DFT (PBEsol) gives Ba2UCuO6 (Fm-3m) (remark: doubtful: the cell is unstable against strain in DFT) an elastic tensor component C11 of 46.48 GPa, an elastic tensor component C12 of 155.8 GPa and an elastic tensor component C44 of 48.20 GPa. DFT (r2SCAN) predicts that intermetallic Lu2WMo (P4mm, tetragonal) (-3% (100) biaxial strain, out-of-plane dimension fixed) (remark: doubtful) has a strain energy of 30.56 meV per atom. rev-vdW-DF2 gives V4S6TeSe (P1, triclinic) a computed energy gap of 0.00 eV. DFT (PBEsol) predicts that Ca2CdPBi (Cmc21, orthorhombic) (uniaxially strained by -1.5% along [100]) has a strain energy of 1.618 meV per atom and a uniaxial tensile stress (negative in compression) of -1.249 GPa.